{"compound": "the first intermediate in the aqueous oxidation of the Al-P bond of Al(OH)2(H2O)-PH2 (a cluster model of AlP) by H2O2", "system": "3 further explicit waters, etchant at 1 mol/L, multistep oxidation; at this point: with the bond whole and no new group other than water on the metal", "method": "ωB97M-V/SMD//B3LYP-D4", "bond order (Wiberg) of the Al–P linkage to the departing fragment": 0.55, "central Al atomic charge (IAO) [e]": 1.42, "IAO partial charge of the leaving phosphorus atom [e]": 0.24}